Calculated properties

We ran r2SCAN+rVV10 on initially bare CoSi2(111), ending in a Si-Co-Si trilayer, after adsorbing 8.2 H per nm² (1.10 nm² cell) (remark: from a provisional projection) and found that its mean H-Co ICOHP (added H bonded to 1 Co and 1 Si) is -1.68 eV, its mean H-Co bond order ICOBI (added H bonded to 1 Co and 1 Si) is 0.24, its mean H-Si ICOHP (added H bonded to 1 Co and 1 Si) is -3.64 eV and its mean H-Si bond order ICOBI (added H bonded to 1 Co and 1 Si) is 0.47.